| Crystal | Symmetry | System | Method | Remark | ¹⁴N nuclear quadrupole coupling constant [MHz] | Integrated spin magnetization in the atom's Voronoi volume [electrons] |
|---|---|---|---|---|---|---|
| h-BN | P63/mmc | C on B's site next to interstitial H, at the measured lattice, charge +1, spin 1/2, about C3v symmetry, nucleus: N with 3 B at 1.47 Å, 1.79 Å from the atom with the most spin | r²SCAN on HSE06 geometries | this charge is never the stable one | 0.92 | 0.113 |
| aluminum nitride (AlN) | - | aluminum-site hafnium, charge -1, spin 1, about Cs symmetry, nucleus: N with 4 Al at 1.84 to 1.91 Å, 3.53 Å from the atom with the most spin | r²SCAN on HSE06 geometries | the ground state is unsure | -0.32 | 0.107 |
| beta-Si3N4 | P6_3/m | silicon-site germanium complexed with silicon-site carbon, charge -1, spin 1/2, about C1 symmetry, nucleus: N with 2 Si at 1.63 Å, 2.45 Å from the atom with the most spin | r²SCAN on HSE06 geometries | - | 0.82 | 0.032 |